Computed values

Task: estimate the optB88-vdW result for SnCoLa2 in R3m.
Answer: density of states within about 0.2 eV of the Fermi level 0.968 states/eV per atom and mean Fermi velocity 2.237 10⁵ m/s

Q: What does r²SCAN give for V2MoCo9 in P-3m1?
A: The density is 9.376 g/cm³, the mean distance to the nearest neighbour is 2.459 Å, the lattice constant a is 4.955 Å, the lattice constant c is 6.066 Å, the mean distance from V to its 12 nearest neighbours is 2.472 Å and the mean distance from Mo to its 12 nearest neighbours is 2.488 Å.

Task: estimate the r²SCAN result for eta-Sn4Au in Ccce (+1.6% uniaxial strain along [001], other dimensions held).
Answer: lowest optical phonon at the zone centre (negative if imaginary) 30.82 cm⁻¹

Q: What does HSE06+BSE give for MgCN2 in R-3m?
A: The binding energy of the lowest direct exciton is 1.543 eV and the refractive index at 589 nm with excitons is 1.946.

Task: estimate the HSE06 result for NbWCN in Amm2.
Answer: energy of formation -0.6 eV/atom

Q: What does GW (G0W0 from r2SCAN) give for BaAg2GeSSe3 in P1 (+2% uniaxial strain along [100], other dimensions held)?
A: The calculated smallest direct gap is 1.630 eV.

Task: estimate the HISS result for Al10TaW in P312.
Answer: volume 15 Å³/atom

Task: estimate the PBEsol result for Ca6S5Se in C2/m.
Answer: energy of formation -2.2 eV/atom

Task: estimate the PBEsol result for AuTa in P4/nmm (+2.4% uniaxial strain along [100], other dimensions held) (remark: without LO-TO splitting).
Answer: top optical phonon 176 cm-1

Q: What does HISS give for GeS2 in P3_121 (+1.5% biaxial strain in the (0001) plane, other dimensions held) (remark: without LO-TO splitting)?
A: The top optical phonon is 439 cm-1.

Q: What does r²SCAN give for Na2CsSbSeS3 in Cm?
A: The lattice constant a is 8.975 Å, the lattice constant b is 10.35 Å, the lattice constant c is 6.916 Å, the density is 3.194 g/cm³, the mean distance to the nearest neighbour is 2.630 Å and the β of the conventional cell is 129.6 °.

Task: estimate the B1WC result for BiSbSTeSe in Cm (+1% biaxial strain in the (100) plane).
Answer: calculated smallest direct gap 0.694 eV

Q: What does HSE06 give for Rb2SiGeH6 in Pm (remark: doubtful: two programs disagree under PBEsol)?
A: The lattice constant b is 5.620 Å and the mean distance from Ge to its 3 nearest neighbours is 1.607 Å.

Q: What does TASK give for SiAsN in P2_13?
A: The hole mass (harmonic mean over directions) is 0.355 m_e.

Task: estimate the MS0 result for SnSiGe2 in Pmm2 (at 4.5 GPa).
Answer: volume 23 Å³/atom

Q: What does CAM-B3LYP give for AuRhS2 in R-3m?
A: The calculated smallest direct gap is 5.069 eV.

Task: estimate the HSE06 result for InWO4 in Cmmm (+1% biaxial strain in the (001) plane).
Answer: lowest optical phonon at the zone centre (negative if imaginary) 101.6 cm⁻¹

Q: What does r²SCAN give for AlIn5Sb4As2 in P3m1 (remark: without LO-TO splitting)?
A: The top optical phonon is 301 cm-1.

Q: What does HISS+SOC give for Sr3La2O6 in I4/mmm?
A: The calculated band gap is 3.7 eV.

Q: What does r2SCAN+rVV10 give for TaNiP2 in P6_3/mmc?
A: The calculated band gap is 0.0 eV.

Q: What does r2SCAN+SOC give for ZrRuAl in Cmcm?
A: The volume is 17 Å³/atom.

Task: estimate the rVV10 result for IF in P2_1/c.
Answer: volume 25 Å³/atom

Task: estimate the AM05 result for L12 TiPd3 in Pm-3m (-0.75% biaxial strain in the (111) plane).
Answer: mean Fermi velocity 2.016 10⁵ m/s

Task: estimate the SevenNet-0 (machine-learned potential) result for AgPS in Pnma (at 3 GPa).
Answer: volume 20 Å³/atom

Q: What does PBEsol give for Ga3InP2Sb2 in P-4m2?
A: The energy of formation is -0.2 eV/atom.

Task: estimate the PET-MAD-S 1.6+D3(BJ) (machine-learned potential) result for Ir3Rb2CsS6 in Cm (-2% biaxial strain in the (001) plane).
Answer: energy relative to the unstrained cell 8.728 meV/atom and mean in-plane stress, positive in tension -3.307 GPa

Task: estimate the DD-r2SCANH result for brownmillerite-type Al2Ca2O5.
Answer: calculated band gap 7.0 eV

Task: estimate the HSE06 result for GaNb2PbSb2 in P-4m2.
Answer: energy of formation -0.2 eV/atom

Task: estimate the PBEsol result for Ga2AgLiS4 in I-4.
Answer: bulk modulus 58 GPa

Q: What does HSE06 give for Na5HBr3F in Cm?
A: The calculated band gap is 4.8 eV.

Q: What does PBEsol give for In2CdGeSbAs3 in Cm?
A: The bulk modulus is 54 GPa.

Q: What does PBEsol give for Hf4AgGaN2 in P-6m2?
A: The density of states within about 0.2 eV of the Fermi level is 0.428 states/eV per atom, the shear modulus (Hill average) is 80.45 GPa, the Young's modulus (Hill average) is 207.7 GPa, the elastic constant C11 is 289.1 GPa, the elastic constant C12 is 93.93 GPa and the elastic constant C13 is 113.5 GPa.